Simulation summary

| crystal | symmetry | case | method | formation energy of a close antisite pair [eV] |
|---|---|---|---|---|
| Mg3Nb6O11 | P-3m1 | Mg and Nb on each other's sites, charge: 0 | r2SCAN meta-GGA | 2.68 |
| TiVO3 | #148 | Ti–V exchange defect, charge: 0 | r2SCAN+U | 0.78 |
| Ba2Y(CO3)2F3 | #60 | pair of Ba_Y and Y_Ba antisite defects, charge: 0 | r2SCAN meta-GGA | 1.56 |
| ordered Mg0.5Zn0.5Ag | #225 | pair of Mg_Zn and Zn_Mg antisite defects, charge: 0 | r2SCAN meta-GGA | 0.19 |
| Sr13Al6Si8O | #12 | pair of Al_Si and Si_Al antisite defects, charge: 0 | r2SCAN meta-GGA | 0.30 |
| pyrite-type silicon diarsenide | #205 | pair of As_Si and Si_As antisite defects, charge: 0 | r2SCAN meta-GGA | 1.26 |
| schreibersite (triiron phosphide) | - | pair of Fe_P and P_Fe antisite defects, charge: 0 | r2SCAN meta-GGA | 2.24 |
| Ti2Si | #140 | pair of Si_Ti and Ti_Si antisite defects, charge: 0 | r2SCAN meta-GGA | 3.92 |